Calculated properties

HISS run on 4H-silicon carbide (#186), fluorine-carbon pair (F_C–C_Si), on the hexagonal site of Si and the quasi-cubic site of C, magnetic moment 0 μB at charge +3 and 1 μB at charge +2, metastable configuration at charge +3 (remark: such values missed their lab check) finished: vertical PL energy, conduction band electron captured by the defect at q = +3 = 2.21 eV, vertical excitation energy from the defect level to the CBM, initial charge state +2 = 3.04 eV, Eem^vert (h⁺ capture, initial q = +2) = 0.64 eV, E_abs for hole photoemission to the valence band from q = +3 (vertical) = 1.47 eV
r2SCAN run on monoclinic hafnia (#14), vacancy-sulfur pair (V_O–S_O), O sites with 3 Hf ligands, mean bond length 2.08 Å, and 3 Hf ligands, mean bond length 2.08 Å, net spin moment 1 μB when the charge is +1 and 0 μB when it is 0, metastable geometry at charge 0 (remark: the host also self-traps holes; such energies were too low in their lab check) finished: Eem^vert (h⁺ capture, initial q = 0) = 2.86 eV, E_abs for hole photoemission to the valence band from q = +1 (vertical) = 4.48 eV
r2SCAN run on B1 magnesia, gold atom occupying a magnesium lattice site, spin magnetic moments of 1 and 2 μB in charge states +2 and +1, respectively (remark: the spin is unsure; such energies were too low in their lab check) finished: vertical PL energy, conduction band electron captured by the defect at q = +2 = 3.56 eV, E_abs for hole photoemission to the valence band from q = +2 (vertical) = 2.13 eV
DD-r2SCAN run on wurtzite GaN (P63mc), Be on Ga's site next to Ca on Ga's site, net spin 1 μB at charge +1 and 0 μB at charge 0 (remark: such values missed their lab check) finished: vertical PL energy, conduction band electron captured by the defect at q = +1 = 1.90 eV, E_abs for hole photoemission to the valence band from q = +1 (vertical) = 1.79 eV
DD-r2SCAN run on C-type yttria, fluorine atom occupying an oxygen lattice site, μ_tot(q = 0) = 1 μB, μ_tot(q = -1) = 0 μB, q = -1 in a metastable atomic configuration (remark: a lower electronic state was found; the host also self-traps holes; such values missed their lab check) finished: Eem^vert (h⁺ capture, initial q = -1) = 5.42 eV
HISS run on beta-gallium(III) oxide, phosphorus atom occupying an oxygen lattice site, O site, CN = 3 (Ga), d_avg = 1.91 Å, M = 1 μB (q = +2), 0 μB (q = +1), metastable at q = +1 (remark: one charge is never the lowest (negative U); the host also self-traps holes; such values missed their lab check) finished: Eem^vert (h⁺ capture, initial q = +1) = 1.46 eV, E_abs for hole photoemission to the valence band from q = +2 (vertical) = 4.09 eV
r2SCAN run on corundum (aluminum oxide), vacancy-carbon pair (V_O–C_Al), μ_tot(q = -2) = 1 μB, μ_tot(q = -3) = 0 μB, q = -2 in a metastable atomic configuration (remark: it has rearranged away from the named sites; the same atoms are lower as another defect; one charge is never the lowest (negative U); a lower electronic state was found; such energies were too low in their lab check) finished: vertical PL energy, conduction band electron captured by the defect at q = -2 = 0.17 eV, E_abs for hole photoemission to the valence band from q = -2 (vertical) = 6.98 eV
DD-r2SCAN run on A-lanthana, germanium atom occupying a lanthanum lattice site, μ_tot(q = 0) = 1 μB, μ_tot(q = -1) = 0 μB, q = -1 in a metastable atomic configuration (remark: one charge is never the lowest (negative U); the host also self-traps holes; such values missed their lab check) finished: Eem^vert (h⁺ capture, initial q = -1) = 1.67 eV, E_abs for hole photoemission to the valence band from q = 0 (vertical) = 5.29 eV